Calculated properties

hydroxylated wurtzite ZnO(0001) (5.6 bridging OH/nm²), surface Zn atom (bonded to 5 O; 1.1 Å below the adsorbate-free surface's top heavy atom; one of 2 alike) beside intact adsorbed aniline, coverage 0.92 per nm² by HSE06 ΔSCF on r2SCAN+rVV10 geometries (remark: the slab has an unscreened polarization field; the slab's own field lowers the top's lines by roughly 0.2 eV against the substrate's; its calibration, in a metal, may not carry over; a bond of the surface opens) => Zn 2p3/2 XPS peak position on a binding-energy scale zeroed at the adsorbate-free surface's vacuum level and calibrated with one measured line 1024.07 eV
pristine am-InGaZnO4 surface, surface Zn atom (bonded to 3 O, and to Cl of the adsorbate; 1.7 Å below the adsorbate-free surface's top heavy atom) beside intact adsorbed ZrCl4, coverage 0.86 per nm² by PBEsol ΔSCF on r2SCAN+rVV10 geometries (remark: its lab check passed, but had no case like this; one small patch, and a learned potential made the glass; its calibration, in a metal, may not carry over) => Zn 2p3/2 XPS peak position on a binding-energy scale zeroed at the adsorbate-free surface's vacuum level and calibrated with one measured line 1027.53 eV